hydrolysis of the Ge–Si bond in the SiGe cluster model Ge(OH)F2-SiH3 by H2O in aqueous solution, associative pathway in pure water, 3 extra explicit H2O / ωB97M-V/SMD//B3LYP-D4 (remark: this method missed its lab check; ωB97M-V's barriers for Ge and SiGe are far above those from measured etch rates) / gas-phase electronic part of the Gibbs energy barrier at 25 °C 127.7 kJ/mol / continuum solvation part of the Gibbs energy barrier at 25 °C 20.5 kJ/mol / zero-point part of the Gibbs energy barrier at 25 °C -2.1 kJ/mol / thermal enthalpy part of the Gibbs energy barrier at 25 °C -2.6 kJ/mol / entropic (-TΔS) part of the Gibbs energy barrier at 25 °C 51.0 kJ/mol
nonpolar orthorhombic Pbcn Hf0.5Zr0.5O2 co-doped with 6.25% La on the cation sublattice and 3.12% H on the anion sublattice, no applied stress, one SQS realization with cell contents Hf15Zr15La2O62H2 / HSE06 on r2SCAN+rVV10 geometries (remark: not checked against measurements) / calculated band gap (counting any defect levels) 5.86 eV